{"compound": "Al impurity at a Σ19 [1-10](331) symmetric tilt GB in fcc Cu", "system": "areal solute density 1/1.11 nm⁻²", "method": "r²SCAN", "remark": "not checked against measurements", "E_seg^FS (substitutional site in bulk Cu → most stable site on either fracture surface, negative = bound) [eV]": -0.16}